First-principles data

At the r²SCAN level, Ca$_2$Fe$_2$TaN$_5$ [P$\bar{4}$2$_1$m, no. 113] shows a highest magnetic moment on any atom of 2.10 μ_B, a μ_0M_s of 0.00 T and an energy of the lowest non-ferromagnetic order relative to the ferromagnetic state of -115 meV per magnetic atom.
According to r2SCAN+U, CoRuO2(BO3) [P-1] has a highest magnetic moment on any atom of 2.45 μ_B, a μ_0M_s of 0.00 T and an energy of the lowest non-ferromagnetic order relative to the ferromagnetic state of -169 meV per magnetic atom.
At the r²SCAN level, FePd2Sb2 [P-6m2] shows a highest magnetic moment on any atom of 2.64 μ_B, a μ_0M_s of 0.00 T, an absolute DOS spin polarization at E$_F$ of 0.00 % and an energy of the lowest non-ferromagnetic order relative to the ferromagnetic state of -33 meV per magnetic atom.
At the r²SCAN level, ErFeZn$_2$ [P$\bar{1}$, no. 2] (remark: 4f moments left out; the magnetic order is undecided) shows a highest magnetic moment on any atom of 2.88 μ_B, a μ_0M_s of 0.44 T, an absolute DOS spin polarization at E$_F$ of 17 % and an energy of the lowest non-ferromagnetic order relative to the ferromagnetic state of 0.0 meV per magnetic atom.
According to r2SCAN+U+rVV10, BiNi2TiO6 [P1] has a highest magnetic moment on any atom of 1.71 μ_B, a μ_0M_s of 0.00 T and an energy of the lowest non-ferromagnetic order relative to the ferromagnetic state of -29 meV per magnetic atom.
According to r²SCAN, LaV$_2$Cu$_2$ [P$\bar{3}$m1, no. 164] (remark: the magnetic order is undecided) has a highest magnetic moment on any atom of 1.47 μ_B, a μ_0M_s of 0.00 T and an absolute DOS spin polarization at E$_F$ of 0.00 %.
According to r²SCAN, NdCrS3 [Pnma] (remark: 4f moments left out) has a highest magnetic moment on any atom of 2.71 μ_B, a μ_0M_s of 0.00 T and an energy of the lowest non-ferromagnetic order relative to the ferromagnetic state of -16 meV per magnetic atom.
At the r2SCAN+rVV10 level, Cd2Zn5Fe2S10 [Pma2] shows a highest magnetic moment on any atom of 3.44 μ_B, a μ_0M_s of 0.00 T and an energy of the lowest non-ferromagnetic order relative to the ferromagnetic state of -442 meV per magnetic atom.
At the r²SCAN level, MnFe$_3$Al$_8$ [P4/mmm, no. 123] (remark: the magnetic order is undecided) shows a highest magnetic moment on any atom of 2.85 μ_B, a μ_0M_s of 0.18 T, an absolute DOS spin polarization at E$_F$ of 53 % and an energy of the lowest non-ferromagnetic order relative to the ferromagnetic state of 0.0 meV per magnetic atom.
At the r2SCAN+U+rVV10 level, Ga2CrO5 [C2/m] (remark: the magnetic order is undecided) shows a highest magnetic moment on any atom of 1.95 μ_B, a μ_0M_s of 0.29 T, an absolute DOS spin polarization at E$_F$ of 100 % and an energy of the lowest non-ferromagnetic order relative to the ferromagnetic state of 0.0 meV per magnetic atom.
According to r2SCAN+rVV10, YBiIrO$_5$ [P4/nmm, no. 129] (remark: the magnetic order is undecided) has a highest magnetic moment on any atom of 0.26 μ_B, a μ_0M_s of 0.03 T, an absolute DOS spin polarization at E$_F$ of 41 % and an energy of the lowest non-ferromagnetic order relative to the ferromagnetic state of 0.0 meV per magnetic atom.
At the r2SCAN+rVV10 level, AuRuF7 [C2/m] shows a highest magnetic moment on any atom of 1.53 μ_B, a μ_0M_s of 0.00 T and an energy of the lowest non-ferromagnetic order relative to the ferromagnetic state of -2 meV per magnetic atom.
According to r²SCAN, LiTi$_2$Co$_2$Rh$_4$Sn$_3$ [P$\bar{3}$m1, no. 164] has a highest magnetic moment on any atom of 1.47 μ_B, a μ_0M_s of 0.00 T, an absolute DOS spin polarization at E$_F$ of 0.00 % and an energy of the lowest non-ferromagnetic order relative to the ferromagnetic state of -6 meV per magnetic atom.
At the r²SCAN level, Sc4Co2Pd5Sn4 [P-42m] shows a highest magnetic moment on any atom of 1.76 μ_B, a μ_0M_s of 0.00 T, an absolute DOS spin polarization at E$_F$ of 0.00 % and an energy of the lowest non-ferromagnetic order relative to the ferromagnetic state of -5 meV per magnetic atom.
According to r²SCAN, Ag3NiPd6Se8 [P1] (remark: the magnetic order is undecided) has a highest magnetic moment on any atom of 1.14 μ_B, a μ_0M_s of 0.05 T, an absolute DOS spin polarization at E$_F$ of 51 % and an energy of the lowest non-ferromagnetic order relative to the ferromagnetic state of 1 meV per magnetic atom.
At the r²SCAN level, MnMoO4 [I41md] shows a highest magnetic moment on any atom of 3.44 μ_B, a μ_0M_s of 0.91 T, an absolute DOS spin polarization at E$_F$ of 100 % and an energy of the lowest non-ferromagnetic order relative to the ferromagnetic state of 18 meV per magnetic atom.
At the r²SCAN level, LuMgCo$_2$ [Pmma, no. 51] shows a highest magnetic moment on any atom of 1.85 μ_B, a μ_0M_s of 0.52 T, an absolute DOS spin polarization at E$_F$ of 9 % and an energy of the lowest non-ferromagnetic order relative to the ferromagnetic state of 7 meV per magnetic atom.
At the r²SCAN level, Li$_2$Nb$_2$Fe$_3$CoP$_4$ [P$\bar{4}$2m, no. 111] shows a highest magnetic moment on any atom of 1.93 μ_B, a μ_0M_s of 0.00 T, an absolute DOS spin polarization at E$_F$ of 0.00 % and an energy of the lowest non-ferromagnetic order relative to the ferromagnetic state of -37 meV per magnetic atom.
According to r²SCAN, Cu2ZnO4 [Fd-3m] has a highest magnetic moment on any atom of 1.03 μ_B, a μ_0M_s of 0.66 T and an energy of the lowest non-ferromagnetic order relative to the ferromagnetic state of 4 meV per magnetic atom.
At the r²SCAN level, Ba$_2$LuO$_3$(O$_2$) [P2$_1$/c, no. 14] shows a highest magnetic moment on any atom of 0.31 μ_B, a μ_0M_s of 0.00 T and an energy of the lowest non-ferromagnetic order relative to the ferromagnetic state of -3 meV per magnetic atom.
According to r²SCAN, Nb5Co4Ge [C2/m] has a highest magnetic moment on any atom of 1.66 μ_B, a μ_0M_s of 0.05 T and an absolute DOS spin polarization at E$_F$ of 5 %.
According to r2SCAN+rVV10, Mn$_2$Rh$_2$S$_5$ [R3m, no. 160] has a highest magnetic moment on any atom of 4.19 μ_B and an energy of the lowest non-ferromagnetic order relative to the ferromagnetic state of -93 meV per magnetic atom.
At the r2SCAN+U level, Cu$_2$ZrRuO$_6$ [Ibca, no. 73] shows a highest magnetic moment on any atom of 1.13 μ_B, a μ_0M_s of 0.00 T and an energy of the lowest non-ferromagnetic order relative to the ferromagnetic state of -61 meV per magnetic atom.
According to r²SCAN, cubic GeV$_4$S$_8$ (remark: the magnetic order is undecided) has a highest magnetic moment on any atom of 1.38 μ_B and a μ_0M_s of 0.00 T. Measurements on it find an ordered moment of 0.5 μB (for V, neutron diffraction).
At the GGA-PBEsol level, Mn$_2$MoIn [Fm$\bar{3}$m, no. 225] shows a highest magnetic moment on any atom of 1.82 μ_B, a μ_0M_s of 0.21 T, an absolute DOS spin polarization at E$_F$ of 48 % and an energy of the lowest non-ferromagnetic order relative to the ferromagnetic state of 11 meV per magnetic atom.
At the r2SCAN+U level, Mg5VO6 [P-3m1] shows a highest magnetic moment on any atom of 2.17 μ_B, a μ_0M_s of 0.00 T and an energy of the lowest non-ferromagnetic order relative to the ferromagnetic state of -287 meV per magnetic atom.
At the r²SCAN level, Al$_2$TaO$_5$ [P$\bar{1}$, no. 2] shows a highest magnetic moment on any atom of 0.17 μ_B, a μ_0M_s of 0.02 T and an energy of the lowest non-ferromagnetic order relative to the ferromagnetic state of 16 meV per magnetic atom.
At the r²SCAN level, Au$_2$RuO$_6$ [P2$_1$/m, no. 11] (remark: the magnetic order is undecided) shows a highest magnetic moment on any atom of 0.09 μ_B, a μ_0M_s of 0.00 T, an absolute DOS spin polarization at E$_F$ of 35 % and an energy of the lowest non-ferromagnetic order relative to the ferromagnetic state of 1.2 meV per magnetic atom.
According to r²SCAN, K3MgHf2Ti2Te10 [P-1] (remark: the magnetic order is undecided) has a highest magnetic moment on any atom of 0.52 μ_B and a μ_0M_s of 0.02 T.
At the r²SCAN level, Co3MoN4 [I-42m] shows a highest magnetic moment on any atom of 1.78 μ_B and a μ_0M_s of 0.00 T.
At the GGA-PBEsol level, Mn2FeAl3 [P-3m1] shows a highest magnetic moment on any atom of 2.02 μ_B, a μ_0M_s of 0.67 T, an absolute DOS spin polarization at E$_F$ of 65 % and an energy of the lowest non-ferromagnetic order relative to the ferromagnetic state of 16 meV per magnetic atom.
At the r²SCAN level, BeCr$_2$O$_4$ (beryllium chromite) [Fd$\bar{3}$m, no. 227] shows a highest magnetic moment on any atom of 2.33 μ_B, a μ_0M_s of 0.00 T and an energy of the lowest non-ferromagnetic order relative to the ferromagnetic state of -165 meV per magnetic atom. In experiments on BeCr2O4 (Pnma), the ordered moment is 2.75 μB (for Cr, 4.2 K, Cr II site).